Calculated properties

- hydroxylated monoclinic HfO2(001), with 7.6 bridging OH per nm², surface Hf atom (bonded to 6 O, and to N of the adsorbate; 0.9 Å below the adsorbate-free surface's top heavy atom) beside the adsorbed product of the step O-H* + Hf(NEtMe)4 → O-Hf(NEtMe)3* + HNEtMe, coverage 0.95 per nm²: PBEsol ΔSCF on r²SCAN+rVV10 geometries (remark: its lab check passed, but had no case like this; the product may have lower forms; less sure for a transition metal in a compound) Hf 4f7/2 binding energy shift relative to the substrate peak -0.04 eV
- an isolated pair of neutral C and P atoms, lowest electronic state found, relative to the separate atoms: scalar-relativistic MP2 (remark: not checked against measurements) interatomic potential energy U(r) at r = 1.3 Å -2.446 eV, interatomic potential energy U(r) at r = 1.4 Å -4.096 eV
- HCl adsorbed on hydroxylated monoclinic ZrO2(-111), with 4.5 bridging OH per nm², coverage 0.75 per nm², reacted: split into Cl (on Zr) and H (on O), 1 Cl-H bond opened: rev-vdW-DF2//r²SCAN+rVV10 (remark: not checked against measurements) reactive chemisorption energy, gas-phase reference (negative = exothermic) -1.64 eV
- bare W(110) slab, bis(cyclopentadienyl)dimethylhafnium adsorbed on a full inhibitor layer of acetylacetone (enol) (bound by Hacac → C5H7O2* + ½ H2; 2.7 per nm²), 1.48 nm² supercell: transition-state theory on rev-vdW-DF2//r²SCAN+rVV10 (remark: not checked against measurements; with estimated vibrations) log10 k_des (k_des in s⁻¹) for desorption of the intact molecule at 150 °C 12.5